* ordered Rb0.5Na0.5PbSb0.25As0.75 (Cm), -1% (001) biaxial strain: hybrid DFT (HSE06) longest Pb–X distance (X = first-shell neighbor) 2.990 Å, lattice strain perpendicular to the (001) planes 0.591 %
* Y2Pt2In (P4/mbm), -1.5% (001) biaxial strain: PBEsol+D3(BJ)+SOC (remark: doubtful) DOS within ~0.2 eV of E_F 0.634 states/eV per atom
* ScBiO4 (Cmmm): hybrid DFT (HSE06) reflectance at 589 nm 13.80 %, index of refraction at 589 nm 2.182, optical extinction coefficient at a wavelength of 589 nm 0.003, index of refraction at 193 nm 2.142
* Be3ZnS2Te2 (P3m1): DFT-PBEsol calculated VBM–CBM gap 0.89 eV
* CrZn12 (Im-3): hybrid DFT (HSE06) (remark: not the ground state) DOS within ~0.4 eV of E_F 0.305 states/eV per atom, DOS spin polarization near E_F 3.72 %, highest spin magnetic moment among all atomic sites 3.884 Bohr magnetons
* SnHfReS6 (P3m1): rev-vdW-DF2 atomic volume 20.8 Å³/atom
* LiBi4Sb3O14 (C2/c): r2SCAN+D3(BJ) atomic volume 13.3 Å³/atom
* Nd2MnO4 (I4/mmm): DFT-PBEsol DOS spin polarization near E_F 78.56 %
* spinel Ni2GeO4: LDA+U highest spin magnetic moment among all atomic sites 1.760 Bohr magnetons [experimental value: ordered moment = 2.2 μB (cubic, for Ni, 4.2 K)]
* ordered AgGaS0.5Se1.5 (P1), P1 ordering, 58% unlike pairs: PET-OMat-S (machine-learned potential) formation energy per atom -0.41 eV/atom
* In2AlP2As (P3m1), -0.8% (0001) biaxial strain: r2SCANh calculated VBM–CBM gap 1.58 eV
* Al2SSe2 (I41md), 1 GPa: MACE-MPA-0+D3(BJ) (machine-learned potential) atomic volume 25.4 Å³/atom
* NbSn2S3Se3 (R3), 4 GPa: hybrid DFT (HSE06) calculated VBM–CBM gap 0.00 eV
* Ti4B2SnPb (P2/m): hybrid DFT (HSE06) calculated VBM–CBM gap 0.00 eV
* LaIrSbO6 (P312), -1.5% (0001) biaxial strain: MACE-MPA-0 (machine-learned potential) atomic volume 14.0 Å³/atom
* SiTe2 (I4/mcm): WC atomic volume 25.0 Å³/atom
* ordered Hf0.5Zr0.5O2 (P-4m2), +2.4% (001) biaxial strain: DFT-PBEsol direction-averaged optical dielectric constant 5.404, direction-averaged n(0) 2.325, optical birefringence (extraordinary minus ordinary) -0.173
* Pt5Al (Cmmm): DFT-PBEsol atomic volume 14.7 Å³/atom
* In4Ga2Se5S (P3m1), at 4 GPa: DFT (LDA) CBM effective mass 0.07 mₑ
* Na2LiFeH6 (Fm-3m): DFT-PBEsol atomic volume 8.8 Å³/atom
* Ni4Cu5Sn3 (P3m1), +0.5% (11-20) biaxial strain: PET-OMat-S (machine-learned potential) strain energy per atom 0.425 meV per atom, mean in-plane normal stress in the tension-positive convention 1.012 GPa
* UHg2 (P6/mmm): PET-OMat-S (machine-learned potential) (remark: without LO-TO splitting) highest-frequency Γ mode without LO–TO splitting 112 cm⁻¹
* Mg4PdAu2 (R-3m): hybrid DFT (HSE06) DOS within ~0.2 eV of E_F 0.292 states/eV per atom
* In4PAsSb2 (Aem2): DFT-PBEsol formation energy per atom -0.12 eV/atom